Calculated properties

r²SCAN+rVV10 gives near-interface O vacancy in Al2SiO5/GaN(0001) (1.1 Å into the amorphous Al2SiO5 from interface 2, the N face, (000-1), of GaN against Al2SiO5, total charge 0, reaction: among the atoms of the O vacancy + H2, a step that breaks Al-Si and H-H and forms Al-H, Al-H, Al-H, O-Si and Si-H) (remark: one path at one site in one model; not checked against measurements) a reaction energy of -0.19 eV.
RPBE predicts that a Ga dangling bond (backed by three N) near the interface of SiO2 on the polar faces of Al0.25Ga0.75N (0.6 Å into the Al0.25Ga0.75N from interface 1, the metal face, (0001), of Al0.25Ga0.75N against SiO2, total charge 0, reaction: among the atoms of Ga-H + H′2, a step that breaks Ga-H and H-H and forms Ga-O and H-H) (remark: one path at one site in one model; the H2 is bound to the site; the products have a lower arrangement; not checked against measurements) has a reaction energy of 0.45 eV.
DFT (r2SCAN) predicts that a regular Si-O bond near the interface of orthorhombic HfO2(100) on amorphous SiO2 (0.6 Å into the amorphous SiO2 from interface 1, total charge 0, reaction: among the atoms of Si-O + H2O, a step that breaks Hf-O, Hf-O and O-H and forms Hf-O and O-H) (remark: one path at one site in one model; not checked against measurements) has a reaction energy of 1.51 eV.
HISS predicts that Ge dangling bond with two Ge and one O back bonds near the Ge(001)/Al2O3 interface (0.3 Å into the Ge from interface 2, the lower (001) face of Ge against Al2O3, total charge 0, reaction: Ge-H + H′2 → Ge-H′ + HH′) (remark: one path at one site in one model; not checked against measurements) has a reaction energy of 0.00 eV.
HISS gives a near-interface Si dangling bond with three Si back-bonds at HfSiO4/Si(001) (0.5 Å into the Si from interface 2, the lower (001) face of Si against HfSiO4, total charge 0, reaction: Si• + HCl → Si-Cl + H) (remark: one path at one site in one model; the released atom ends up bonded, not free; not checked against measurements) a reaction energy of -1.48 eV.